| Compound | Symmetry | Method | Remark | Result |
|---|---|---|---|---|
| Ge4Sn | #160 | MACE-MPA-0 (machine-learned potential) | - | elastic stiffness c44 26.17 GPa; polycrystalline Poisson's ratio ν (Hill average) 0.299; empirically predicted hardness HV 4.427 GPa; longitudinal sound velocity vl (polycrystalline) 4.387 km s⁻¹; speed of sound (shear waves, polycrystal) 2.350 km s⁻¹; Debye temperature ΘD from the average sound velocity 265.1 K |
| AgYZn4 | #191 | MACE-MPA-0 (machine-learned potential) | - | elastic stiffness c44 22.36 GPa; polycrystalline Poisson's ratio ν (Hill average) 0.298; longitudinal sound velocity vl (polycrystalline) 3.901 km s⁻¹; speed of sound (shear waves, polycrystal) 2.091 km s⁻¹; Debye temperature ΘD from the average sound velocity 265.1 K |
| Y2Cu2Te | #187 | MACE-MPA-0 (machine-learned potential) | - | elastic stiffness c44 25.93 GPa; polycrystalline Poisson's ratio ν (Hill average) 0.325; longitudinal sound velocity vl (polycrystalline) 3.963 km s⁻¹; speed of sound (shear waves, polycrystal) 2.017 km s⁻¹; Debye temperature ΘD from the average sound velocity 234.7 K |
| RhNi3 | #139 | HSE06 | doubtful: the cell isn't fully relaxed | elastic stiffness c44 -23.38 GPa; largest atomic spin magnetic moment 1.190 Bohr magnetons |
| PbAg2Se2 | #164 | PBEsol | - | elastic stiffness c44 21.31 GPa; polycrystalline Poisson's ratio ν (Hill average) 0.365; longitudinal sound velocity vl (polycrystalline) 3.263 km s⁻¹; speed of sound (shear waves, polycrystal) 1.506 km s⁻¹; Debye temperature ΘD from the average sound velocity 176.0 K |
| InGa5Bi6 | P3m1 | PBEsol | - | elastic stiffness c44 14.23 GPa; polycrystalline Poisson's ratio ν (Hill average) 0.326; longitudinal sound velocity vl (polycrystalline) 2.910 km s⁻¹; speed of sound (shear waves, polycrystal) 1.479 km s⁻¹; Debye temperature ΘD from the average sound velocity 154.1 K |
| MgTiZn2 | #225 | PBEsol | - | elastic stiffness c44 81.18 GPa; Drude ħω_p (rms average over x, y and z) 3.568 eV; directionally averaged resistivity–mean free path product 17.66 10⁻¹⁶ Ω m²; polycrystalline Poisson's ratio ν (Hill average) 0.256; longitudinal sound velocity vl (polycrystalline) 5.473 km s⁻¹; speed of sound (shear waves, polycrystal) 3.133 km s⁻¹ |
| InAlPBi | #115 | SG4 | - | elastic stiffness c44 25.09 GPa; polycrystalline Poisson's ratio ν (Hill average) 0.331; longitudinal sound velocity vl (polycrystalline) 3.793 km s⁻¹; speed of sound (shear waves, polycrystal) 1.906 km s⁻¹; Debye temperature ΘD from the average sound velocity 209.5 K |
| NbW3 | #123 | MACE-MPA-0 (machine-learned potential) | - | elastic stiffness c44 101.0 GPa; polycrystalline Poisson's ratio ν (Hill average) 0.330; longitudinal sound velocity vl (polycrystalline) 5.480 km s⁻¹; speed of sound (shear waves, polycrystal) 2.761 km s⁻¹; Debye temperature ΘD from the average sound velocity 361.8 K |
| TiTaSi3C5 | #156 | SevenNet-0 (machine-learned potential) | - | elastic stiffness c44 59.75 GPa; polycrystalline Poisson's ratio ν (Hill average) 0.334; longitudinal sound velocity vl (polycrystalline) 7.384 km s⁻¹; speed of sound (shear waves, polycrystal) 3.688 km s⁻¹; Debye temperature ΘD from the average sound velocity 543.6 K |
| SrNiZnAl2 | I4mm | PET-OMat-S (machine-learned potential) | - | elastic stiffness c44 40.28 GPa; polycrystalline Poisson's ratio ν (Hill average) 0.293; longitudinal sound velocity vl (polycrystalline) 4.731 km s⁻¹; speed of sound (shear waves, polycrystal) 2.559 km s⁻¹; Debye temperature ΘD from the average sound velocity 316.1 K |
| MgHgSeTe | #160 | PET-OMAD-S (machine-learned potential) | - | elastic stiffness c44 9.18 GPa; polycrystalline Poisson's ratio ν (Hill average) 0.381; longitudinal sound velocity vl (polycrystalline) 3.049 km s⁻¹; speed of sound (shear waves, polycrystal) 1.339 km s⁻¹; Debye temperature ΘD from the average sound velocity 144.0 K |
| PdCuIn2 | #225 | HSE06 | - | elastic stiffness c44 50.87 GPa; polycrystalline Poisson's ratio ν (Hill average) 0.383 |
| Hf4CN3 | #123 | MACE-MPA-0 (machine-learned potential) | - | elastic stiffness c44 144.2 GPa; polycrystalline Poisson's ratio ν (Hill average) 0.265; longitudinal sound velocity vl (polycrystalline) 6.093 km s⁻¹; speed of sound (shear waves, polycrystal) 3.446 km s⁻¹; Debye temperature ΘD from the average sound velocity 501.1 K |
| SnSi3 | P-6m2 | PET-OMAD-S (machine-learned potential) | - | elastic stiffness c44 29.32 GPa; polycrystalline Poisson's ratio ν (Hill average) 0.283; empirically predicted hardness HV 5.380 GPa; longitudinal sound velocity vl (polycrystalline) 5.702 km s⁻¹; speed of sound (shear waves, polycrystal) 3.135 km s⁻¹; Debye temperature ΘD from the average sound velocity 364.6 K |
| NaGaH4 | #216 | PBEsol | - | elastic stiffness c44 10.29 GPa; polycrystalline Poisson's ratio ν (Hill average) 0.239; longitudinal sound velocity vl (polycrystalline) 3.587 km s⁻¹; speed of sound (shear waves, polycrystal) 2.099 km s⁻¹; Debye temperature ΘD from the average sound velocity 296.1 K |
| Fe2Pd3Cu | #123 | SevenNet-l3i5 (machine-learned potential) | - | elastic stiffness c44 87.06 GPa; polycrystalline Poisson's ratio ν (Hill average) 0.376; longitudinal sound velocity vl (polycrystalline) 5.835 km s⁻¹; speed of sound (shear waves, polycrystal) 2.604 km s⁻¹; Debye temperature ΘD from the average sound velocity 364.0 K |
| Hg4Cd3Se2Te5 | R3m | Stillinger-Weber (force field) | - | elastic stiffness c44 16.26 GPa; polycrystalline Poisson's ratio ν (Hill average) 0.322; longitudinal sound velocity vl (polycrystalline) 3.109 km s⁻¹; speed of sound (shear waves, polycrystal) 1.592 km s⁻¹; Debye temperature ΘD from the average sound velocity 167.1 K |
| MgCoMn3O8 | P63mc | PBEsol | not the ground state | elastic stiffness c44 53.17 GPa; maximum zone-centre phonon frequency ω_max of the modelled cell 706.0 1/cm; largest atomic spin magnetic moment 2.493 Bohr magnetons; mixing enthalpy with respect to P63mc Mg2Mn3O8 and P63mc Co2Mn3O8 20.27 meV per atom; polycrystalline Poisson's ratio ν (Hill average) 0.308; longitudinal sound velocity vl (polycrystalline) 7.362 km s⁻¹ |
| ScAgS2 | #164 | PET-OMAD-S (machine-learned potential) | - | elastic stiffness c44 20.35 GPa; polycrystalline Poisson's ratio ν (Hill average) 0.342; longitudinal sound velocity vl (polycrystalline) 4.976 km s⁻¹; speed of sound (shear waves, polycrystal) 2.439 km s⁻¹; Debye temperature ΘD from the average sound velocity 309.1 K |
| Hg4SnSe5 | #139 | MACE-MPA-0 (machine-learned potential) | - | elastic stiffness c44 15.65 GPa; polycrystalline Poisson's ratio ν (Hill average) 0.345; longitudinal sound velocity vl (polycrystalline) 2.891 km s⁻¹; speed of sound (shear waves, polycrystal) 1.405 km s⁻¹; Debye temperature ΘD from the average sound velocity 160.3 K |
| Ti3RhCo2 | #123 | r2SCAN | doubtful | elastic stiffness c44 82.54 GPa; polycrystalline Poisson's ratio ν (Hill average) 0.308; longitudinal sound velocity vl (polycrystalline) 6.202 km s⁻¹; speed of sound (shear waves, polycrystal) 3.266 km s⁻¹; Debye temperature ΘD from the average sound velocity 453.0 K |
| HfTi2SnC4 | #156 | PET-OMat-S (machine-learned potential) | - | elastic stiffness c44 55.01 GPa; polycrystalline Poisson's ratio ν (Hill average) 0.341; longitudinal sound velocity vl (polycrystalline) 5.827 km s⁻¹; speed of sound (shear waves, polycrystal) 2.860 km s⁻¹; Debye temperature ΘD from the average sound velocity 392.0 K |
| MgY4Zn2Al | #166 | PET-OMAD-S (machine-learned potential) | - | elastic stiffness c44 22.12 GPa; polycrystalline Poisson's ratio ν (Hill average) 0.287; longitudinal sound velocity vl (polycrystalline) 4.323 km s⁻¹; speed of sound (shear waves, polycrystal) 2.364 km s⁻¹; Debye temperature ΘD from the average sound velocity 275.1 K |